DFT results

tetragonal Hg2GeTe4 in I-4 by r2SCAN+rVV10 -> volume 32.6 Å³/atom